First-principles data

When GaAlS3 (Cm) is calculated with DFT-PBEsol, the mean distance between the S site and its first-shell neighbors is 2.374 Å.